DFT (PBEsol) run on Zn5BeLi18P3(0001) surface (P31m) finished: surface energy = 0.65 J m⁻²
r2SCAN meta-GGA run on CaTa2O4 (Pmm2) finished: mass density = 8.90 g/cm³, energy above the lowest-energy combination of other phases = 100 meV atom⁻¹, energy of cohesion = 7.00 eV per atom
r2SCAN meta-GGA run on Ni3Li5N3 (P-62m) finished: atomic volume = 11.4 Å^3/atom
r²SCAN+U run on MnTiO4 (P21/c) finished: atomic volume = 9.9 Å^3/atom
r2SCAN meta-GGA run on Lu2Pb2O7(310) surface (Fd-3m) finished: work function = 5.34 eV
r²SCAN+rVV10 run on Cs5LaBi4Te10 (Cmcm) finished: magnetization M = 0.00 Bohr magnetons per atom
r2SCAN meta-GGA run on LiMgCuAl (I-4m2), (116) surface finished: work function = 3.59 eV
r2SCAN meta-GGA run on BeZnGe2N4(211) surface (I-4) (remark: may be polar) finished: surface energy = 2.36 J m⁻²
r²SCANh run on Ga28As6P21N (R3) finished: formation energy = -0.51 eV per atom
r2SCAN meta-GGA run on Ti2WNi (Fm-3m), (111) surface, no spin finished: work function = 3.93 eV
r²SCAN+rVV10 run on HoNaGe2Te4 (Pm) finished: modulus of rigidity (G) = 19 GPa, Young's modulus = 49 GPa
r2SCAN meta-GGA run on BiPt6Ti (R-3m), no spin finished: formation energy = -0.45 eV per atom
HSE06+D3 run on InCd2LiS4 (C2/m) finished: magnetization M = 0.00 Bohr magnetons per atom
r²SCAN+rVV10 run on Hg3Ge17 (Fd-3m) finished: modulus of rigidity (G) = 48 GPa, Young's modulus = 117 GPa
r²SCAN+D4 run on Ta4Sb7Se17 (P3) finished: formation energy = -0.50 eV per atom
r2SCAN meta-GGA run on Zr2HfSb2N2 (R-3m) finished: magnetization M = 0.00 Bohr magnetons per atom
r2SCAN meta-GGA run on HfPaO4 (P2/c) finished: magnetization M = 0.00 Bohr magnetons per atom
r2SCAN meta-GGA run on RuB2 (Pmmn) finished: mass density = 7.57 g/cm³, energy above the lowest-energy combination of other phases = -14 meV atom⁻¹, energy of cohesion = 6.52 eV per atom, density of states at the Fermi energy = 0.18 per eV per atom [experiment: density = 7.567 g/cm³ (X-ray)]
HSE06 hybrid DFT run on ZrPb3O8 (P2) finished: magnetization M = 0.00 Bohr magnetons per atom
DFT (PBEsol) run on Ti5ScN4(130) surface (Fddd) finished: work function = 3.25 eV
r2SCAN meta-GGA run on V2CuO6(100) surface (P2_1/c) finished: surface energy = 0.65 J m⁻²
the study of a defect (r²SCAN, against HSE06's band edges, with one trapped carrier's self-interaction removed) run on Al10Ga4Ca2Sr10O32Te (I-4), beryllium at the aluminum position (BeAl) finished: dopant formation energy at mid-gap = 0.08 eV
r²SCAN+rVV10 run on CaO2 (I4/mcm) finished: magnetization M = 0.00 Bohr magnetons per atom
r2SCAN meta-GGA run on MgGe28MoTe6Se24 (P1) finished: modulus of rigidity (G) = 17 GPa, Young's modulus = 41 GPa
r²SCAN+rVV10 run on WTl2O4(10-1) surface (C2/m) finished: surface energy = 0.27 J m⁻²
DFT (PBEsol) run on HfGe2O6 (P-31m) finished: low-frequency dielectric constant = 19.4
RPBE run on CoPd (Cmcm), (010) surface finished: work function = 4.56 eV
r2SCAN meta-GGA run on Ni21Mg2B6 (Fm-3m) (remark: the magnetic order is undecided) finished: magnetization M = 0.00 Bohr magnetons per atom
r2SCAN meta-GGA run on KSrPaZrO6 (P21) finished: modulus of rigidity (G) = 67 GPa, Young's modulus = 171 GPa
r²SCAN+rVV10 run on CsC5 (Cmmm) finished: atomic volume = 13.2 Å^3/atom
r2SCAN meta-GGA run on langasite-type NbGa3Ba3Si2O14 finished: magnetization M = 0.00 Bohr magnetons per atom
r²SCAN+rVV10 run on HfSc22EuTe12Se24 (Pmm2) finished: mass density = 4.89 g/cm³, energy above the lowest-energy combination of other phases = 49 meV atom⁻¹, energy of cohesion = 5.02 eV per atom